Calculated properties

Formula  Symmetry  Case  Theory  Theoretical Eg [eV]
ordered Ge0.5Si0.5O2  F-43m  -  HSEsol  6.24
ordered Zn0.25Cd0.75Te  P-43m  -2.4% [110] uniaxial strain  HSE03  1.63